DFT results

DFT (r2SCAN) predicts that GaAl3P3Sb [Pmm2] has an E_form of -0.51 eV per atom.

DFT (PBEsol) predicts that V6N [P-31m] has an E_form of -0.32 eV per atom.

hybrid DFT (HSE06) predicts that orthorhombic Al2W [#63] (remark: doubtful: it includes the strain energy of another functional's geometry) has an E_form of -0.14 eV per atom.

In the lab, NiSn (phase not stated) shows a formation enthalpy of -62.7 kJ/mol (298 K). SevenNet-l3i5 (machine-learned potential) gives orthorhombic NiSn [#63] an E_form of -0.19 eV per atom.

hybrid DFT (HSE06) predicts that trigonal BiLaMnO6 [#149] (remark: not the ground state) has an E_form of -1.88 eV per atom.

DFT (r2SCAN) gives monoclinic Ge4Se6Sn [#12] an E_form of -0.21 eV per atom.

DFT (r2SCAN) gives rhombohedral CrFe3Zr2 [#166] (remark: not the ground state; doubtful) an E_form of -0.04 eV per atom.

MS-PBEl gives tetragonal PdTa [#129] an E_form of -0.39 eV per atom.